Computed values

Q: What does HSE06 hybrid DFT give for the Br<sub>Si</sub> defect in diamond cubic Si [Fd-3m, no. 227] (in the q = +1 charge state) (remark: rough, as its electronic state depends on the k-points)?
A: The on-site force constant of Br (softest direction) is 1.7 eV/Å², the on-site force constant of Br (intermediate direction) is 1.7 eV/Å² and the on-site force constant of Br (stiffest direction) is 2.2 eV/Å².

Task: estimate the DFT (PBEsol) result for Br on Ge's site in diamond-cubic Ge [Fd-3m] (charge +1) (remark: rough, as its electronic state depends on the k-points; the host's gap nearly or wholly closes in this functional).
Answer: on-site force constant of Br (softest direction) 1.4 eV/Å², on-site force constant of Br (intermediate direction) 1.4 eV/Å² and on-site force constant of Br (stiffest direction) 2.1 eV/Å²

Task: estimate the HSE06 hybrid DFT result for Br on C's site in C [Fd-3m] (charge +1) (remark: from a small supercell, whose images affect the defect strongly; the force constants are rough).
Answer: on-site force constant of Br (softest direction) 32.3 eV/Å², on-site force constant of Br (intermediate direction) 42.5 eV/Å² and on-site force constant of Br (stiffest direction) 42.5 eV/Å²

Q: What does r2SCAN meta-GGA give for Br on C's site in 4H-SiC [P63mc] (4H polytype, hexagonal (h) C site, charge +3)?
A: The on-site force constant of Br (softest direction) is 14.7 eV/Å², the on-site force constant of Br (intermediate direction) is 14.9 eV/Å² and the on-site force constant of Br (stiffest direction) is 14.9 eV/Å².

Q: What does DFT (PBEsol) give for the Br<sub>N</sub> defect in wurtzite AlN [P6<sub>3</sub>mc, no. 186] (in the q = +2 charge state)?
A: The on-site force constant of Br (softest direction) is 11.5 eV/Å², the on-site force constant of Br (intermediate direction) is 12.9 eV/Å² and the on-site force constant of Br (stiffest direction) is 12.9 eV/Å².